Crystal	Symmetry	System	Functional	Result
Ti2CuAl2	I4mm	+2% (001) biaxial strain	EAM (force field)	strain energy 2.512 meV atom⁻¹; average in-plane normal stress (+ tensile, − compressive) 1.121 GPa
BeMg3TeS3	Amm2	-	HSE06	onset of the high-absorption region (α ≥ 10/μm) 4.709 eV; reflectivity R(λ = 589 nm) 13.86 %; refractive index at a wavelength of 589 nm 2.186; k (589 nm) 0.000; refractive index at a wavelength of 193 nm 2.894; k (193 nm) 1.284
CsRbPtH4	I-4m2	uniaxial strain ε = -1% along [100]	HSE06	average volume per atom 23 Å³/atom
CrRh5	P4/mmm	+2.4% uniaxial strain along [100], other dimensions held	r2SCAN	electronic density of states near the Fermi level (within about 0.2 eV) 1.139 states/eV per atom; strain energy 11.36 meV atom⁻¹; σ (uniaxial, tension positive) 11.35 GPa
ordered In0.5Ga0.5P	R3m	ordered R3m structure with 25% unlike-atom pairs	PET-MAD-S 1.6+D3(BJ) (machine-learned potential)	ΔE_f -0.4 eV per atom
SrScAgSSe2	Cmcm	-	SevenNet-0 (machine-learned potential)	average volume per atom 23 Å³/atom
GdPdGe	P-62m	-	PBEsol	transverse wave speed c_T in a polycrystalline solid 2.230 km s⁻¹; Θ_D (elastic) 277.4 K
SrCu2GeSe4	P3221	-	r2SCAN	onset of the high-absorption region (α ≥ 10/μm) 1.698 eV; reflectivity R(λ = 589 nm) 31.10 %; refractive index at a wavelength of 589 nm 2.975; refractive index at a wavelength of 193 nm 2.174; k (193 nm) 1.833
BaLuP2O8	P-3m1	at 2 gigapascals	HSE12s+SOC	electronic density of states near the Fermi level (within about 0.4 eV) 0.587 states/eV per atom
C2N2S	Pbca	ε_biax = +3% in the (100) plane, all other strains zero	r²SCAN+D3(BJ)-ATM	hole effective mass (harmonic mean over directions) 5.131 mₑ; strain energy 2.110 meV atom⁻¹; average in-plane normal stress (+ tensile, − compressive) 0.584 GPa
AuCu2Ag	I-4m2	-	HSE06	minimum optical phonon frequency ω_min at the Γ point (imaginary modes negative) 106.0 cm-1
ordered TiS0.5Se0.5Te	R3m	-	HSE06	calculated energy gap 0.8 eV